First-principles data

- Zr3P2O3 (space group #63): DFT-PBEsol ΔHf -2.11 eV/atom
- KLiBe2Sb2 (space group P-3m1), on the lattice of KLiBe2As2: DFT-PBEsol density of states within about 0.2 eV of the Fermi energy 0.088 states/eV per atom
- ZrNbSn (space group #139): hybrid DFT (HSE06) lowest zone-center optical phonon frequency (negative if imaginary) 91.08 cm^-1
- Pt3SeS3Te2 (space group #156): r2SCAN+D3(BJ) density of states within about 0.2 eV of the Fermi energy 0.318 states/eV per atom
- Sc2In2AlN5 (space group R-3m), at 3 GPa: DFT (r2SCAN) (remark: without LO-TO splitting) maximum zone-center phonon frequency (no LO-TO splitting) 691 cm^-1
- Ca2HgNSb (space group #123): vdW-DF3-opt2 density of states within about 0.2 eV of the Fermi energy 0.296 states/eV per atom
- Cd3Zn2Se3STe (space group #8), +2% uniaxial strain along [010]: DFT-PBEsol strain energy Es 1.708 meV atom⁻¹, tension-positive uniaxial stress 1.050 GPa
- cubic CsHgCl3 (space group #221): PBEsol+SOC calculated band gap 0.00 eV
- Cr3Si-type Mo3Pt: hybrid DFT (HSE06) ΔHf -0.07 eV/atom
- Zr4Nb4SiGe3 (space group #107): hybrid DFT (HSE06) ΔHf -0.83 eV/atom
- Sc3Ag2Zn (space group #123): DFT (r2SCAN) density of states within about 0.2 eV of the Fermi energy 0.726 states/eV per atom, G_VRH 39.71 GPa, aggregate Young's modulus Y (VRH) 103.3 GPa, elastic constant C11 120.0 GPa, elastic constant C12 66.97 GPa, elastic constant C13 71.41 GPa
- TiHfCr4 (space group #216): revTPSS calculated band gap 0.00 eV